First-principles data

compound; symmetry; case; method; result
CdMg4O5; I-4m2; +2.25% shear strain between [001] and [100]; DFT (r2SCAN); calculated bandgap 2.36 eV
ZnMgY2Cs2Se6; Amm2; -; DFT (r2SCAN); formation energy from the elements -1.76 eV/atom